{"compound": "Ga3AlP4", "space_group": "P-43m", "system": "vanadium (V, which isn't a vacancy) on Ga's site, an ordered alloy", "method": "r2SCAN with HSE06 band edges", "remark": "less sure for a partly filled d or f shell; this method missed its lab check", "transition level above valence band (+1/0) [eV]": 0.14, "transition level below conduction band (+1/0) [eV]": 2.15, "transition level above valence band (0/-1) [eV]": 1.80, "transition level below conduction band (0/-1) [eV]": 0.48}